Computed values

compound  case  method  remark  segregation energy E_seg relative to the slab centre (negative = favourable) [eV per Al]
slab model of the monoclinic HfO2 (001) surface (P21/c, free-standing, 6 cation layers)  2×1 cell, bare, doped with 1 Al for Hf and 1 interstitial H per 53 Å² cell, dopants in the second cation layer  PBEsol on r²SCAN+rVV10 geometries  the same calculation in r2SCAN+rVV10 missed its lab check  -0.326
vacuum-separated ZrO2 (101) slab containing 6 cation planes and constructed from the tetragonal structure (space group P42/nmc)  Al in the cation layer nearest the surface, 2 Al-for-Zr substitution and 1 missing O per 45 Å² cell, nothing adsorbed, axes of the 3.6 × 3.6 × 5.2 Å cell  LDA on r²SCAN+rVV10 geometries  the same calculation in r2SCAN+rVV10 missed its lab check; the doped film is only metastable with the dopants in the middle  -0.507